| Formula | Symmetry | Method | Resistivity times mean free path along worst axis [×10⁻¹⁶ Ω m²] |
|---|---|---|---|
| Ba2Au4Zn3Bi | P-4m2 | r²SCAN | 42.1 |